DFT results

| crystal | space group | case | method | remark | highest optical phonon frequency at Γ [cm-1] |
|---|---|---|---|---|---|
| delta-NW | - | +1% uniaxial strain along [1-100] | DFT-PBEsol | without LO-TO splitting | 485 |
| LaMg₂O₆Ta | No. 12 | - | SevenNet-l3i5+D3(BJ) (machine-learned potential) | without LO-TO splitting | 789 |